[optB86b-vdW] HInO2 [P213], Tl substituting for In, 1 in 8 (remark: doubtful: it includes the strain energy of another functional's geometry): energy of substitution = 2.41 eV
[LDA] Ba2 Cu1 Li1 P2(11-20) surface [P-6m2, No. 187], 4.3 Å slab: ionization potential (IP) = 2.51 eV
[r2SCAN] Al3 Co2 Ti3(10-10) surface [P-62m, No. 189], 17.4 Å slab: workfunction = 4.05 eV
[PBEsol] Al7 O12 Ti1 [P1, No. 1]: E_form = -3.01 eV/atom
[HSE06] As1 In1 Te1 Zn1(11-20) surface [R3m, No. 160], 8.6 Å slab: surface energy σ = 0.40 J m-2
[optB86b-vdW] Ni4 Sb2 Y1(100) surface [P4_2/mnm, No. 136], 7.4 Å slab (remark: doubtful: it includes the strain energy of another functional's geometry): surface energy σ = 1.53 J m-2
[mBEEF] Mg1 O6 Pt3 [Cmmm, No. 65], Li_Mg, 1 of 4 replaced (remark: doubtful: it includes the strain energy of another functional's geometry): energy of substitution = 1.93 eV
[PBEsol+DMFT] rhombohedral perovskite BiAlO3, Cr_Al, 1 of 8 replaced: max. long-lived d moment (PM state) = 2.904 Bohr magnetons, max. instantaneous d moment = 3.041 Bohr magnetons